First-principles data

hexagonal Ni<sub>13</sub>Th<sub>3</sub>B<sub>2</sub>(0001) surface [No. 191] by r2SCAN (remark: on the ThNi2 side of (0001), N next to Th, H to Ni and Th) -> r2SCAN activation energy for dissociation of adsorbed NH<sub>3</sub> 0.79 eV, transition-state (TS) energy for NH<sub>3</sub> splitting at the r2SCAN level -0.03 eV, E<sub>FS</sub>(NH<sub>3</sub> dissociation, adjacent fragments, r²SCAN) -0.93 eV
Ce3Ni3Sb4 [I-43d], (110) surface by r2SCAN (remark: on (110), N next to Ce and Ni, H to Ni) -> r2SCAN activation energy for dissociation of adsorbed NH<sub>3</sub> 0.93 eV, transition-state (TS) energy for NH<sub>3</sub> splitting at the r2SCAN level -0.12 eV
hexagonal Yb<sub>2</sub>Sr<sub>3</sub>As<sub>3</sub>(10-10) surface [No. 193] by r2SCAN (remark: on the Sr side of (10−10), next to Yb) -> r2SCAN activation energy for dissociation of adsorbed NH<sub>3</sub> 0.46 eV, transition-state (TS) energy for NH<sub>3</sub> splitting at the r2SCAN level -0.26 eV
tetragonal Bi<sub>2</sub>AlIn(102) surface [No. 122] by r2SCAN (remark: on (102), N next to Al, H to Bi) -> r2SCAN activation energy for dissociation of adsorbed NH<sub>3</sub> 1.60 eV, NH<sub>3</sub> dissociation barrier starting from the gas-phase molecule at the r2SCAN level 0.32 eV, E<sub>FS</sub>(NH<sub>3</sub> dissociation, adjacent fragments, r²SCAN) -0.28 eV, transition-state (TS) energy for NH<sub>3</sub> splitting at the r2SCAN level 0.32 eV
monoclinic Sc<sub>6</sub>Ge<sub>2</sub>CSe<sub>3</sub>(131) surface [No. 12] by r2SCAN (remark: on (131), N next to Sc, H to C and Sc) -> r2SCAN activation energy for dissociation of adsorbed NH<sub>3</sub> 0.84 eV, transition-state (TS) energy for NH<sub>3</sub> splitting at the r2SCAN level -0.26 eV
orthorhombic BiSnLa<sub>4</sub>ON(120) surface [No. 31] by r2SCAN (remark: on (120), N next to La, H to La and N) -> r2SCAN activation energy for dissociation of adsorbed NH<sub>3</sub> 0.81 eV, transition-state (TS) energy for NH<sub>3</sub> splitting at the r2SCAN level -0.16 eV
tetragonal Co<sub>2</sub>WTiGe<sub>2</sub>(110) surface [No. 122] by r2SCAN (remark: on (110), N next to Co and Ti, H to Co) -> r2SCAN activation energy for dissociation of adsorbed NH<sub>3</sub> 0.56 eV, transition-state (TS) energy for NH<sub>3</sub> splitting at the r2SCAN level -0.95 eV
tetragonal Sr<sub>4</sub>GeSi(101) surface [No. 123] by r2SCAN (remark: on (101), N next to Sr, H to Si and Sr) -> r2SCAN activation energy for dissociation of adsorbed NH<sub>3</sub> 0.68 eV, transition-state (TS) energy for NH<sub>3</sub> splitting at the r2SCAN level 0 eV, E<sub>FS</sub>(NH<sub>3</sub> dissociation, adjacent fragments, r²SCAN) -0.91 eV
tetragonal Zn<sub>3</sub>Ba<sub>5</sub>O(001) surface [No. 129] by r2SCAN (remark: on the BaO side of (001), N next to Ba, H to Ba and O) -> r2SCAN activation energy for dissociation of adsorbed NH<sub>3</sub> 0.19 eV, transition-state (TS) energy for NH<sub>3</sub> splitting at the r2SCAN level -0.33 eV
tetragonal Ni<sub>4</sub>Fe<sub>2</sub>MnTiSb<sub>4</sub>(110) surface [No. 111] by r2SCAN (remark: on the Ni side of (110), N next to Ti, H to Ni and Ti) -> r2SCAN activation energy for dissociation of adsorbed NH<sub>3</sub> 0.92 eV, transition-state (TS) energy for NH<sub>3</sub> splitting at the r2SCAN level -0.41 eV
monoclinic Y<sub>4</sub>SiTe<sub>3</sub>(121) surface [No. 13] by r2SCAN (remark: on (121), N next to Y, H to Si and Y) -> r2SCAN activation energy for dissociation of adsorbed NH<sub>3</sub> 1.02 eV, transition-state (TS) energy for NH<sub>3</sub> splitting at the r2SCAN level -0.05 eV, E<sub>FS</sub>(NH<sub>3</sub> dissociation, adjacent fragments, r²SCAN) -0.77 eV
TiSn3 [P42/mnm], (111) surface by r2SCAN (remark: on (111), next to Ti) -> r2SCAN activation energy for dissociation of adsorbed NH<sub>3</sub> 1.01 eV, transition-state (TS) energy for NH<sub>3</sub> splitting at the r2SCAN level -0.26 eV, E<sub>FS</sub>(NH<sub>3</sub> dissociation, adjacent fragments, r²SCAN) -0.94 eV